{"formula": "reactant complex of the gas-phase ligand exchange CoCp2 + Al(CH3)3 → Co(CH3)Cp + Al(CH3)2Cp", "case": "doublet", "xc": "PBE0-D3(BJ)//ωB97X-D3(BJ)", "remark": "not checked against measurements", "enthalpy change from the free reactants at 298 K [kJ mol⁻¹]": -41.2}
{"formula": "Ru(Me-amd)2(CO)2 adsorbed on Ru(10-15) precovered with 17.7 Si per nm²", "case": "1.69 nm² cell, Me-amd: N,N'-dimethylacetamidinate", "xc": "rev-vdW-DF2", "remark": "this method missed its lab check on clean surfaces; the layer is metastable", "E_ads (negative if bound) [eV]": -2.40}
{"formula": "elementary step Hf(NH2)I3* → Hf(NH2)I2* + I* at the Hf/N-terminated (100) surface of HfN", "xc": "RPBE//rev-vdW-DF2", "remark": "this method puts whole depositions too far uphill", "energy change of the surface reaction, each species adsorbed on its own [eV]": 0.30}
{"formula": "α-cristobalite SiO2(101) with 4.9 single silanols per nm²", "case": "C atom (in C5O5W; bonded to O and W; C-O 1.15 Å, C-W 1.96 Å) of the adsorbed product of the step W(CO)6 → W(CO)5* + CO, coverage 0.61 per nm²", "xc": "r2SCAN+rVV10", "remark": "the product may have lower forms", "vertical distance above the highest heavy atom of the adsorbate-free surface [angstrom]": 3.8}